{"formula": "N₂ adsorption on fluorinated rutile-phase SnO₂(110) (4.7 F_t and 4.7 F_br per nm²)", "case": "molecular adsorbate, areal density 0.78 nm⁻²", "xc": "r2SCAN+rVV10", "shortest nonbonded distance from adsorbate N to surface Sn [Å]": 3.65, "largest change in N-N bond length on adsorption [Å]": 0.000}